DFT results

In3GaAsP3 [R3m] by PBEsol (remark: doubtful) → lattice thermal conductivity along the c axis at 300 K 13.96 W/(m K)